Calculated properties

amorphous SiO2 with a methylated surface, used as a model of SiOCH, having 2.8 Si-CH3 and 1.4 OH per square nanometer, reaction OH* + Si(OH)(OtBu)3 → C12H27O4Si* + H2O (Si(OH)(OtBu)3 = tris(tert-butoxy)(hydroxy)silane), lateral cell area: 1.45 nm² by ωB97M-V//r2SCAN+rVV10 (remark: r2SCAN+rVV10 missed its lab check on barriers; one patch of a glass that a learned potential made; the slab may have a lower form) → barrier height measured from the adsorbed state 1.52 eV, ETS relative to the separated reactants 0.38 eV
Si(100)-2×1:H, with a single H on every dimer atom, reaction Si-H* + Mo(NMe2)4 → Si-Mo(NMe2)3* + HNMe2 (Mo(NMe2)4 = tetrakis(dimethylamido)molybdenum), lateral cell area: 1.18 nm² by rev-vdW-DF2//r2SCAN+rVV10 (remark: r2SCAN+rVV10 missed its lab check on barriers; a higher saddle may lie on the way; an electron probably moves on adsorption) → barrier height measured from the adsorbed state 0.71 eV